Computed values

When BuSH adsorbed on Ru(0001), with a full layer of H in fcc hollows (coverage 0.99 per nm², intact) is calculated with rev-vdW-DF2 (remark: not checked against measurements), the ΔE_ads (negative means binding) is -0.57 eV.
We ran rev-vdW-DF2//r2SCAN+rVV10 on the reaction O(surface) + Br2(g) → 2 Br(surface) + 1/2 O2(g) on (-111) surface of monoclinic HfO2, bare at first, after ligand exchange of 3.1 O per nm² at a ratio of 2 Br per O (1.31 nm² cell) (remark: not checked against measurements) and found that its avg. reaction energy, zero to current coverage is 0.02 eV.
When the homogeneous gas reaction IrCl3 + SiH3 → IrCl2 + SiH3Cl (abstraction route) is calculated with transition-state theory with Eckart tunneling on PBE0-D3(BJ)//ωB97X-D3(BJ) (remark: not checked against measurements; in ωB97M-V at 300 °C it's limited by collisions, so only an upper bound; overstated, as the saddle lies below the reactants; strong spin-orbit coupling is left out), the log10 k_HPL at 100 °C (k in cm³/molecule/s) is -9.4, the log10 k_HPL at 200 °C (k in cm³/molecule/s) is -9.3, the log10 k_HPL at 300 °C (k in cm³/molecule/s) is -9.3 and the log10 k_HPL at 400 °C (k in cm³/molecule/s) is -9.3.
When a Ga atom (bonded to 4 O at 1.82 to 1.89 Å) in amorphous Ga-Zn-O with Ga:Zn = 2:1 (defect-free, quenched sample 1) is calculated with r2SCAN meta-GGA (remark: such values missed their lab check; a learned potential made the glass; the sign means little, as η is near 1), the ⁷¹Ga quadrupolar coupling constant C_Q is 15.5 MHz and the electric field gradient asymmetry parameter is 0.98.
When substitutional Hf in diamond cubic silicon (No. 227) is calculated with HSE06 hybrid DFT (remark: not converged with the cell's size; spin-orbit coupling matters here, and is left out; less sure for a partly filled d or f shell; a charge may not be stable), the transition level ε(2+/+) measured from the VBM is 0.01 eV, the transition level ε(2+/+) measured down from the CBM is 1.13 eV, the transition level ε(+/0) measured from the VBM is 0.14 eV and the transition level ε(+/0) measured down from the CBM is 1.01 eV.
We ran ωB97X-D3(BJ) on gaseous SiF3(OSiMe3)⁻ (doublet, anion of: trifluoro(trimethylsiloxy)silane) (remark: the ion is at best metastable) and found that its E_ZPE is 3.370 eV.
We ran DFT-LDA on a 5-layer stack of BN in Ab Ba Cb Bc Cb stacking (sites lettered from the bottom, anions in capitals) (remark: not checked against measurements) and found that its VBM energy with the top-side vacuum level set to zero is -6.126 eV and its CB edge position vs. top vacuum level is -2.109 eV.
When the reaction O-H* + MoCl5 → O-MoCl4* + HCl at a full inhibitor layer of iodoethane (bound by EtI + H* → C2H5* + HI; 4.5 per nm²) on a-Al2O3 (7.2 OH/nm²) (1.11 nm² cell, gas at 10 Pa) is calculated with transition-state theory on r2SCAN+rVV10 (remark: not checked against measurements; from a constrained structure, not a true saddle; one patch of a glass that a learned potential made; the slab has a lower form; with estimated vibrations), the activation energy for reaction out of the adsorbed state from the Arrhenius equation at 400 °C is 1.60 eV, the log10(A / s⁻¹) for the reaction from the adsorbed state at 400 °C is 13.2, the decadic logarithm of the rate coefficient in s⁻¹ for reaction out of the adsorbed state at 400 °C is 1.2 and the log10 of the reactive sticking coefficient at 400 °C is -9.2.
When Mg_Al at the Σ3 (112)[1-10] STGB in CsCl-type NiAl (one solute atom per 0.80 nm²) is calculated with r2SCAN meta-GGA (remark: not checked against measurements), the Rice-Wang change in work of separation per solute atom, solute at its most stable site on either fracture surface (negative if embrittling) is -0.70 eV, the segregation-induced change in ideal work of fracture per unit area, solute at its most stable site on either fracture surface is -0.14 J/m² and the segregation energy at the free surface for the solute in its preferred site on either fracture surface, zero at a substitutional site in bulk NiAl (negative = segregates) is -0.80 eV.
When gaseous InCpMe⁻ (singlet, rearranged, anion of: (cyclopentadienyl)(methyl)indium) is calculated with ωB97X-D3(BJ), the E_ZPE is 3.140 eV.
When Mg on Si's site next to interstitial H in beta-Si3N4 (P63/m) (charge -1) is calculated with r2SCAN meta-GGA, the N Bader charge (one atom, 3.0 Å from the defect center) is -2.31 e, the Si Bader charge (one atom, 3.2 Å from the defect center) is 3.09 e, the average partial charge from Bader analysis of 2 silicon atoms 3.3 Å away from the defect center is 3.08 e, the N Bader charge (one atom, 3.3 Å from the defect center) is -2.31 e, the Si Bader charge (one atom, 3.4 Å from the defect center) is 3.08 e and the Si Bader charge (one atom, 3.6 Å from the defect center) is 3.09 e.
When wurtzite AlN with 16.7% Mg and 16.7% Si on the cation sublattice (stress-free, one quasi-random Al32Mg8Si8N48 cell, single domain) is calculated with HSE06 hybrid DFT (remark: the same calculation in r2SCAN+rVV10 missed its lab check), the piezoelectric strain coefficient d33 is 5.6 pm/V, the piezoelectric strain coefficient d31 is -2.3 pm/V, the piezoelectric strain coefficient d15 is -2.8 pm/V and the d33,f (clamped film, along c) is 4.19 pm/V.
When a Te substitutional on C in 3C-silicon carbide (charge +1, 1 unpaired electron, no free-carrier scattering, 1e20 defects/cm³) is calculated with r2SCAN + T-matrix and Boltzmann transport (remark: this method missed its lab check on dopants that give free carriers; the defect's scattering is probably a little low; leaves out scattering by the defect's spin or reorientation; may not be converged in the phonon mesh), the lattice contribution to the thermal conductivity at 200 K is 229 W/m·K, the lattice contribution to the thermal conductivity at 400 K is 151 W/m·K and the lattice contribution to the thermal conductivity at 600 K is 113 W/m·K.
We ran LAK with a full core hole on r2SCAN geometries on an O atom (neighbours In at 2.06 Å (which has 5 O), In at 2.12 Å (5 O), In at 2.14 Å (5 O); 2.24 Å from the defect) at an O vacancy (charge +2; the missing O was bonded to 4 In; nearest metals In at 2.3 Å, In at 2.3 Å, In at 2.5 Å, In at 2.6 Å and Ga at 3.7 Å) in amorphous In-Ga-Zn-O (In:Ga:Zn = 4:1:1) (remark: such values missed their lab check; a learned potential made the glass) and found that its E_onset(with defect) − E_onset(without defect) for the same atom's O K-edge absorption is -0.02 eV and its ΔE_centroid (O K-edge XAS, relative to the same atom without the defect) is -0.15 eV.
When surface decomposition of SiFI2* to SiFI* + I* on the Si termination of tetragonal-phase MoSi2(112) is calculated with harmonic transition-state theory on optB88-vdW//rev-vdW-DF2 (remark: the same calculation in rev-vdW-DF2 missed its lab check on barriers), the log10(k_f/s⁻¹) at 200 °C is 12.1, the log10(k_f/s⁻¹) at 300 °C is 12.2, the log10(k_f/s⁻¹) at 400 °C is 12.2 and the log10(k_rev/s⁻¹) at 300 °C, per site at unit coverages is 9.0.
When a pair of neutral He and Ca atoms in vacuum (lowest electronic state found, relative to the separate atoms) is calculated with scalar-relativistic CCSD(T) (remark: not checked against measurements), the interaction energy ΔE_int at 0.25 Å is 682.6 eV, the interaction energy ΔE_int at 0.3 Å is 473.7 eV, the interaction energy ΔE_int at 0.35 Å is 336.0 eV, the interaction energy ΔE_int at 0.4 Å is 243.0 eV, the interaction energy ΔE_int at 0.45 Å is 179.2 eV and the interaction energy ΔE_int at 0.5 Å is 135.0 eV.
We ran PBE0-D3(BJ)//ωB97X-D3(BJ) on the polar dissociation of an isolated CH2FCH2F molecule by electron impact to isomerized CH2FCH2⁺ and F⁻ (parent molecule: 1,2-difluoroethane) (remark: not checked against measurements) and found that its thermochemical reaction threshold ΔE(0 K) is 9.15 eV.
When an As substitutional on Zr in monoclinic zirconium dioxide is calculated with G0W0@r2SCAN + r2SCAN relaxation energies (remark: the host's gap may be too narrow; not converged with the cell's size; not checked against measurements), the transition level ε(+/-) measured from the VBM is 2.36 eV.
We ran r2SCAN-D4//PBE0-D3(BJ) on the gas-phase reaction CoCp(cod) + NH3 → Co(NH2)(cod) + CpH (cod: 1,5-cyclooctadiene) (remark: not checked against measurements; a ground state's spin is unsure) and found that its heat of reaction at 298 K (ΔH, negative if exothermic) is 197.8 kJ/mol.
When interstitial V in VSi2 (P6222) is calculated with RPBE + transition-state theory with r2SCAN vibrations (remark: the same calculation in r2SCAN missed its lab check on diffusion in compounds), the log10 D_d ∥ c (defect diffusivity in cm²/s, T = 300 °C) is -11.8.
When the reaction Co(SiCl3)(CO)3(g) → Co(SiCl3)(CO)2(g) + CO(g) is calculated with B2GP-PLYP-D3(BJ)//ωB97X-D3(BJ) (remark: not checked against measurements; the double hybrid and the other functionals disagree; a ground state's spin is unsure), the bond strength (BDE, 0 K) is 2.92 eV.
When layered hexagonal phase of GaN with a boron cation fraction of 16.7%, constrained to stay flat (clamped to the wurtzite phase's (0001) plane at -1% biaxial strain, one quasi-random Ga40B8N48 cell) is calculated with HSE06 on r2SCAN+rVV10 geometries (remark: not checked against measurements), the anion-aligned VBM shift from the wurtzite film is -0.12 eV and the conduction band minimum relative to that of the wurtzite film, aligned at the anions is -0.39 eV.
We ran binary-encounter-Bethe (BEB) theory on Hartree-Fock orbitals with an ωB97M-V threshold on gaseous Ni(NMe2) (name: (dimethylamido)nickel) (remark: not checked against measurements; its ionization threshold is unsure; Hartree-Fock's electronic state may differ from DFT's) and found that its Maxwellian electron-impact ionization rate coefficient at T_e = 2 eV is 1e-15 m³/s, its Maxwellian electron-impact ionization rate coefficient at T_e = 3 eV is 5e-15 m³/s, its Maxwellian electron-impact ionization rate coefficient at T_e = 5 eV is 2.2e-14 m³/s and its Maxwellian electron-impact ionization rate coefficient at T_e = 10 eV is 8.8e-14 m³/s.
We ran r2SCAN meta-GGA on glide on (111) with slip vector 1/6[11-2] in gold (Au) (No. 225) (under 3% compressive strain along the plane's normal, counting the work against that constant stress) (remark: not checked against measurements) and found that its unstable stacking fault energy γ_usf with relaxation only normal to the slip plane is 138 mJ/m², its normalised shear displacement at the peak of the γ-line, out-of-plane relaxation only is 0.55, its theoretical shear strength from the maximum slope of the γ-surface slip path, with relaxation only perpendicular to the slip plane is 2.41 GPa and its γ-surface energy at the full slip vector, atoms relaxed only perpendicular to the slip plane is 62.9 mJ/m².